DFT results

When Zn_Ga in AsGa (q = -1, defect density 1×10²⁰ cm⁻³, without phonon-carrier scattering) is calculated with r2SCAN + T-matrix and Boltzmann transport (remark: this method missed its lab check on dopants that give free carriers; the defect's scattering is probably a little low; the change in the bonds probably reaches beyond the atoms calculated), the lattice thermal conductivity at 300 K (free paths limited by boundaries to 20 nm) is 6.72 W/(m K), the lattice thermal conductivity at 300 K (free paths limited by boundaries to 100 nm) is 15.0 W/(m K) and the lattice thermal conductivity at 300 K (free paths limited by boundaries to 1000 nm) is 28.1 W/(m K).
We ran HSE06 (partly with r2SCAN force constants) + T-matrix and Boltzmann transport on P_In in GaInO4Zn (No. 160) (ordered host, defect charge +2, defect density 1E20/cm³, carrier scattering of phonons omitted, direction-averaged) (remark: the same calculation in r2SCAN missed its lab check on dopants that give free carriers; the real, disordered material conducts heat much less well) and found that its lattice thermal conductivity at 300 K (with only the defect's mass change) is 23.8 W/(m K).
We ran r2SCAN + T-matrix and Boltzmann transport on W_Si in 4H-CSi (1×10²⁰ cm⁻³ defects of charge +2 on quasi-cubic Si sites of the 4H lattice, mean over crystal directions, ignoring scattering by free carriers) (remark: this method missed its lab check on dopants that give free carriers; the defect's scattering is probably a little low) and found that its lattice thermal conductivity at 300 K (free paths limited by boundaries to 20 nm) is 24.1 W/(m K), its lattice thermal conductivity at 300 K (free paths limited by boundaries to 100 nm) is 47.3 W/(m K) and its lattice thermal conductivity at 300 K (free paths limited by boundaries to 1000 nm) is 69.8 W/(m K).
We ran r2SCAN + T-matrix and Boltzmann transport on N_C in diamond (C) (neutral charge state, 1 unpaired electron, defect concentration 1 × 10²⁰ cm⁻³) (remark: this method missed its lab check; leaves out scattering by the defect's spin or reorientation) and found that its lattice thermal conductivity at 300 K (with only the defect's mass change) is 2230 W/(m K) and its lattice thermal conductivity at 300 K (with only the defect's force-constant change) is 1150 W/(m K).
We ran r2SCAN + T-matrix and Boltzmann transport on H on N's site in wurtzite AlN (P63mc) (charge -1, 1 unpaired electron, H relaxed off the site, like an interstitial beside a vacancy, no free-carrier scattering, 1e20 defects/cm³, averaged over directions) (remark: this method missed its lab check on dopants that give free carriers; the defect's scattering is probably a little low; leaves out scattering by the defect's spin or reorientation; the change in the bonds probably reaches beyond the atoms calculated) and found that its lattice thermal conductivity at 300 K (with only the defect's force-constant change) is 105 W/(m K).
When Ca_Mg in MgO (charge q = 0, n_def = 1×10²⁰ cm⁻³) is calculated with r2SCAN + T-matrix and Boltzmann transport (remark: this method missed its lab check), the lattice thermal conductivity at 300 K (free paths limited by boundaries to 20 nm) is 17.8 W/(m K), the lattice thermal conductivity at 300 K (free paths limited by boundaries to 100 nm) is 28.6 W/(m K) and the lattice thermal conductivity at 300 K (free paths limited by boundaries to 1000 nm) is 38.9 W/(m K).
We ran PBEsol (partly with r2SCAN force constants) + T-matrix and Boltzmann transport on Mo_Al in α-Al2O3 (No. 167) (neutral defect with 3 unpaired electrons, concentration 1 × 10²⁰ cm⁻³) (remark: the same calculation in r2SCAN missed its lab check; leaves out scattering by the defect's spin or reorientation) and found that its lattice thermal conductivity at 300 K (perpendicular to c) is 28.4 W/(m K) and its lattice thermal conductivity at 300 K (along c) is 28.3 W/(m K).
When H_i in Si (charge state -1, free-carrier scattering neglected) is calculated with HSE06 (partly with r2SCAN force constants) + T-matrix and Boltzmann transport (remark: the same calculation in r2SCAN missed its lab check on dopants that give free carriers; from a small supercell, whose images affect the defect strongly), the lattice thermal conductivity at 300 K (1e17 defects/cm³) is 174 W/(m K), the lattice thermal conductivity at 300 K (1e18 defects/cm³) is 173 W/(m K), the lattice thermal conductivity at 300 K (1e19 defects/cm³) is 165 W/(m K), the lattice thermal conductivity at 300 K (1e20 defects/cm³) is 130 W/(m K) and the lattice thermal conductivity at 300 K (1e21 defects/cm³) is 75.1 W/(m K).
When Sn_Ga in monoclinic Ga2O3 (octahedral Ga site, +1 charge state, free-carrier scattering neglected, defect concentration 1×10²⁰ cm⁻³, directionally averaged) is calculated with r2SCAN + T-matrix and Boltzmann transport (remark: this method missed its lab check on dopants that give free carriers), the lattice thermal conductivity at 300 K (with only the defect's mass change) is 17.9 W/(m K).
When F_O in wurtzite BeO (No. 186) (direction-averaged, defect charge +1, carrier-phonon scattering not included) is calculated with HSE06 (partly with r2SCAN force constants) + T-matrix and Boltzmann transport (remark: the same calculation in r2SCAN missed its lab check on dopants that give free carriers; the defect's scattering is probably a little low), the lattice thermal conductivity at 300 K (1e17 defects/cm³) is 382 W/(m K), the lattice thermal conductivity at 300 K (1e18 defects/cm³) is 380 W/(m K), the lattice thermal conductivity at 300 K (1e19 defects/cm³) is 360 W/(m K), the lattice thermal conductivity at 300 K (1e20 defects/cm³) is 253 W/(m K) and the lattice thermal conductivity at 300 K (1e21 defects/cm³) is 108 W/(m K).
We ran r2SCAN + T-matrix and Boltzmann transport on the Ge vacancy in rutile GeO2 (No. 136) (direction-averaged, defect charge -4, carrier-phonon scattering not included) (remark: this method missed its lab check on dopants that give free carriers; the defect's scattering is probably a little low; the change in the bonds probably reaches beyond the atoms calculated; a lower structure may have been missed; this charge state may not be the stable one) and found that its lattice thermal conductivity at 300 K (1e17 defects/cm³) is 53.5 W/(m K), its lattice thermal conductivity at 300 K (1e18 defects/cm³) is 53.1 W/(m K), its lattice thermal conductivity at 300 K (1e19 defects/cm³) is 49.9 W/(m K), its lattice thermal conductivity at 300 K (1e20 defects/cm³) is 34.7 W/(m K) and its lattice thermal conductivity at 300 K (1e21 defects/cm³) is 14.4 W/(m K).